Simulation summary

transition-state theory on HSE06-D3(BJ)//r²SCAN+rVV10 run on α-cristobalite SiO2(101) terminated by 4.9 non-geminal single silanol groups per nm², reaction O-Fe(C5H5)* + NH3 → O-Fe(NH2)* + CpH (co-reactant's ligand exchange; following O-H* + FeCp2 → O-Fe(C5H5)* + CpH; the grafted Fe is bonded to one O and one OH of the surface), 1.63 nm² cell (remark: r2SCAN+rVV10 missed its lab check on barriers; a lower path may exist; the products lie above the transition state) finished: log10 k (s⁻¹) for barrier crossing from the adsorbed state, 400 °C = 1.8
transition-state theory on HSE06-D3(BJ)//r²SCAN+rVV10 with a ωB97M-V cluster correction run on β-Si3N4(0001) surface with 6.0 NH2/nm² and 6.0 NH/nm², reaction N-H* + Ta(NtBu)(NMe2)3 → N-Ta(NtBu)(NMe2)2* + HNMe2 (first ligand exchange), 1.50 nm² cell (remark: r2SCAN+rVV10 missed its lab check on barriers) finished: log10 k for the surface reaction of the adsorbed reactant (k in s⁻¹, 100 °C) = 3.6, log10 k for the surface reaction of the adsorbed reactant (k in s⁻¹, 200 °C) = 5.5, log10 k for the surface reaction of the adsorbed reactant (k in s⁻¹, 300 °C) = 6.7, log10 k for the surface reaction of the adsorbed reactant (k in s⁻¹, 400 °C) = 7.6
transition-state theory on RPBE//r²SCAN+rVV10 run on silicon (110) passivated with hydrogen except at the sites involved, reaction GeCl3* + H* → GeCl2* + HCl(g) (elimination from an adsorbed fragment; the group's Cl leaves with the other site's H) at two bonded surface atoms (Si-GeCl3 and Si-H), 1.25 nm² cell (remark: not checked against measurements; the saddle may be that of another motion) finished: log10 of the barrier-crossing rate constant (k in s⁻¹) at 400 °C = -0.8, log10 of the barrier-crossing rate constant (k in s⁻¹) at 600 °C = 2.7, log10 of the barrier-crossing rate constant (k in s⁻¹) at 800 °C = 4.9, log10 of the barrier-crossing rate constant (k in s⁻¹) at 1000 °C = 6.4
transition-state theory on r²SCAN+rVV10 run on adatom-reconstructed clean Ge(111)-2×2, reaction Si3H8(g) → SiH(SiH3)2* + H* (dissociative adsorption; SiH(SiH3)2 goes to the Ge rest atom and H to the Ge adatom) at an adatom and the nearest rest atom (bare Ge and bare Ge), 1.66 nm² cell (remark: this method missed its lab check on barriers) finished: log10 k (s⁻¹) for barrier crossing from the adsorbed state, 300 °C = 6.2, log10 k (s⁻¹) for barrier crossing from the adsorbed state, 400 °C = 7.1, log10 k (s⁻¹) for barrier crossing from the adsorbed state, 500 °C = 7.7
transition-state theory on HSE06-D3(BJ)//r²SCAN+rVV10 run on otherwise bare Si0.5Ge0.5(001)-2×1 surface, biaxially strained by −2.0% to match the in-plane lattice of Si, reaction SiH2CH3* → SiH2* + CH3* (decomposition of an adsorbed fragment; the group's CH3 moves to a surface Si atom that is two bonds from its site, and its Si atom bonds to a surface Ge atom that is two bonds from its site) at the two atoms of one dimer (Si-SiH2CH3 and Si-H), 2.36 nm² cell (remark: r2SCAN+rVV10 missed its lab check on barriers; a lower path may exist; a state with two lone dangling bonds may have a lower, spin-polarized form; may be too high, as neighbouring dimers tilt alike at a saddle; one random arrangement of the alloy; the reference surface relaxed to a lower form) finished: log10(k/s⁻¹) at 400 °C = 2.5, log10(k/s⁻¹) at 600 °C = 4.7, log10(k/s⁻¹) at 800 °C = 6.1, log10(k/s⁻¹) at 1000 °C = 7.0
transition-state theory on HSE06-D3(BJ)//r²SCAN+rVV10 run on α-Al2O3(0001) hydroxylated to 15.3 bridging OH/nm², reaction O-H* + P(NMe2)3 → O-P(NMe2)2* + HNMe2 (first ligand exchange), 1.37 nm² cell (remark: r2SCAN+rVV10 missed its lab check on barriers; a lower path may exist) finished: log10 k for the surface reaction of the adsorbed reactant (k in s⁻¹, 100 °C) = -21.0, log10 k for the surface reaction of the adsorbed reactant (k in s⁻¹, 200 °C) = -14.0, log10 k for the surface reaction of the adsorbed reactant (k in s⁻¹, 300 °C) = -9.4, log10 k for the surface reaction of the adsorbed reactant (k in s⁻¹, 400 °C) = -6.2